Pd6Cu5Ga [Cmmm]
functional: r²SCAN
gallium 4p occupation number per atom: 2.2
centroid of the occupied Ga 4p PDOS (EF = 0): -4.14 eV

C7H8AgN5O3 [P-1]
functional: r²SCAN+rVV10
nitrogen 2p occupation number per atom: 3.0
centroid of the occupied N 2p PDOS (E_VBM = 0): -5.97 eV
hydrogen 1s occupation number per atom: 0.6
centroid of the occupied H 1s PDOS (E_VBM = 0): -5.97 eV